DFT results

| crystal | method | remark | result |
|---|---|---|---|
| Ru(10-10) [P6₃/mmc] covered by CoSn₂(110) [I4/mcm] | r2SCAN+rVV10 | - | work of separation 3.74 J/m²; shortest distance across 2.67 Å; contact potential -0.370 eV |
| Fd-3m NdMg2(110) on I-42d CdSnAs2(110) | r2SCAN+rVV10 | this method failed a lab check: work of separation | work of separation 2.14 J/m² |
| Pm-3m VTc(100) on Fm-3m TaN(100) | r2SCAN+rVV10 | - | work of separation 5.68 J/m²; shortest distance across 1.96 Å; contact potential 0.874 eV |
| Au(111) [Fm-3m] covered by TbMg(110) [Pm-3m] | r2SCAN+rVV10 | - | work of separation 3.15 J/m²; shortest distance across 2.66 Å; contact potential -1.49 eV |